Computed values

wurtzite aluminum nitride (P6₃mc, no. 186), strained +2.4% in shear between [0001] and [1-100] by hybrid DFT (HSE06) -> theoretical band gap 5.4 eV; vs observed: unstrained AlN (hexagonal, P63mc): band gap 6.3 eV
EuCO₃ (europium(II) carbonate) (R3m, no. 160), constrained to the BaCO₃ lattice by hybrid DFT (HSE06) -> net magnetic moment 1.4 μB/atom
Ge₂C₃ (R3m, no. 160), biaxial ε∥ = -1%, (0001) plane by optB88-vdW -> density of states within about 0.2 eV of the Fermi level 0.151 states/eV per atom
cubic perovskite cesium germanium chloride by PET-OMat-S (machine-learned potential) -> longitudinal speed of sound in a polycrystal 3.659 km/s, transverse speed of sound in a polycrystal 2.024 km/s, elastic Debye temperature 214.7 K